Simulation summary

Crystal & Symmetry & Case & Functional & Remark & Maximum site-projected spin moment [μB] \\
\hline
MgMnW2O8 & P-1 & 2 + 2 superlattice & HISS & not the ground state & 4.404 \\
Cu2CrSbTe4 & R-3m & 2 + 2 superlattice & hybrid DFT (HSE06) & - & 3.376 \\